Task: estimate the PBE+U result for TiIrO4 (Cmmm, no. 65).
Answer: density of states within about 0.4 eV of the Fermi level 0.354 states/eV per atom

Q: What does SevenNet-l3i5 (machine-learned potential) give for a substitutional magnesium impurity at the cadmium site in wurtzite CdS (P63mc, no. 186) (1 out of 18)?
A: The substitution energy is -1.48 eV.

Task: estimate the DFT-LDA result for CaIn2 (Cmcm) (under +1% of biaxial strain in the (10-10) plane).
Answer: density of states within about 0.4 eV of the Fermi level 0.188 states/eV per atom

Q: What does GGA-PBEsol give for Ti8C5 (R-3m, no. 166)?
A: The density of states within about 0.4 eV of the Fermi level is 0.501 states/eV per atom.

Task: estimate the r²SCAN result for the (11-20) surface of Ga2AlSb3 (P3m1) (4.4 Å film).
Answer: electron affinity 3.77 eV

Task: estimate the DFT-LDA result for the Co3Al8(100) surface (C2/m, no. 12) (4.0 Å thick).
Answer: mean distance to the nearest neighbour 2.353 Å, distance between the film's outermost nuclei 2.905 Å and shortest distance between two atoms 2.267 Å

Q: What does r²SCAN give for the PbFCl-type ZrOS(100) surface (10.7 Å thick)?
A: The electron affinity is 4.29 eV.

Q: What does revPBE give for Ba2AlTaO6 (Fm-3m, no. 225)?
A: The energy of formation is -2.81 eV/atom.

Task: estimate the r²SCAN result for the (010) surface of MgZnO2 (C2/m) (7.5 Å film).
Answer: ionization energy 4.91 eV

Q: What does GGA-PBE give for the TiTa2W3(100) surface (P2/m, no. 10) (5.6 Å thick)?
A: The surface energy is 3.13 J/m2.

Q: What does GGA-PBE give for the Cs2PdI6(100) surface (I4/mmm, no. 139) (13.8 Å thick)?
A: The surface energy is 0.09 J/m2.

Task: estimate the PET-OMat-S (machine-learned potential) result for CoIrNi2Si4 (P21/m, no. 11).
Answer: shear modulus (Hill average) 72.62 GPa, Young's modulus (Hill average) 191.5 GPa, highest zone-centre vibration of the computed cell 426.4 cm⁻¹, Poisson's ratio (Hill average) 0.319, longitudinal speed of sound in a polycrystal 5.908 km/s and transverse speed of sound in a polycrystal 3.048 km/s

Q: What does r²SCAN give for a substitutional lutetium impurity at the lanthanum site in LaY3Se4 (Pm-3m, no. 221) (1 out of 4)?
A: The substitution energy is 0.44 eV.

Q: What does GGA-PBE give for the CoAuIn2Al2(11-20) surface (R-3m, no. 166) (4.2 Å thick)?
A: The surface energy is 0.90 J/m2.

Q: What does GGA-PBEsol give for the C49 TiSi2(001) surface (Cmcm, no. 63) (8.9 Å thick)?
A: The density of states within about 0.2 eV of the Fermi level is 0.348 states/eV per atom.

Q: What does r²SCAN give for a neutral aluminum monovacancy (next to 8 Al and 4 Ta) in TiTaAl6 (P4/mmm, no. 123) (cell size N_atoms = 32)?
A: The mean outward shift of the defect site's first shell of neighbours is -0.029 Å and the largest shift of a host atom is 0.060 Å.